At the DFT (r2SCAN) level, NaAg2Cl3 [I4/mmm] shows a volume of 21.5 Å³ per atom.
At the BEEF-vdW level, W2NbRu2Cu [P4mm] shows a volume of 15.2 Å³ per atom.
According to r2SCAN+rVV10, Cd6SSeTe4 [P3m1] has a density of states within about 0.4 eV of the Fermi level of 0.277 states/eV per atom.
According to HSE12s, Sc6Se3Te2O [C2/m] has a calculated band gap of 0.00 eV.
At the DFT-PBEsol level, Cs2NaLiSe2 [P-4m2] shows a static dielectric constant of 10.6.
At the SevenNet-l3i5 (machine-learned potential) level, LaCu2BiO2Se2 [P4mm] (remark: without LO-TO splitting) shows a highest zone-center phonon of 409 cm⁻¹.
According to hybrid DFT (HSE06), Cd4S2SeTe [R3m] (+1.5% [1-100] uniaxial strain) has a calculated smallest direct gap of 0.732 eV.
According to DFT (r2SCAN), Ba2MnTeO6 [Fm-3m] (-1.5% (001) biaxial strain) (remark: not the ground state; without LO-TO splitting) has a highest zone-center phonon of 672 cm⁻¹.
According to hybrid DFT (HSE06), Zr8AgAuIn2 [C2/m] (+1% (001) biaxial strain) has a calculated band gap of 0.00 eV.
According to DFT (r2SCAN), spinel MgTi2O4 (+2% [001] uniaxial strain) (remark: without LO-TO splitting) has a highest zone-center phonon of 643 cm⁻¹.
At the PET-OMAD-S (machine-learned potential) level, Cd2HgZnTe4 [Amm2] (remark: without LO-TO splitting) shows a highest zone-center phonon of 165 cm⁻¹.
According to DFT (r2SCAN), AgY2Sc [P4/mmm] has a density of states within about 0.2 eV of the Fermi level of 1.457 states/eV per atom, a mean Fermi velocity of 2.367 10⁵ m/s, a Drude plasma energy (mean over directions) of 3.342 eV, a Drude plasma energy (in the basal plane) of 3.627 eV, a Drude plasma energy (along c) of 2.681 eV and a resistivity times mean free path, ρλ (mean over directions) of 13.18 10⁻¹⁶ Ω m².
At the DFT (r2SCAN) level, ScBi2SbS6 [P1] (-1.2% uniaxial strain along [001]) (remark: without LO-TO splitting) shows a highest zone-center phonon of 357 cm⁻¹.
According to DFT (r2SCAN), MgCu2SiSeTe3 [Cm] has a formation energy of -0.40 eV per atom.
At the r2SCAN+rVV10 level, In2Si2O7 [Fd-3m] shows a formation energy of -2.48 eV per atom.
According to BLYP, WGe2 [I4/mmm] (+1% uniaxial strain along [110]) (remark: without LO-TO splitting) has a highest zone-center phonon of 242 cm⁻¹.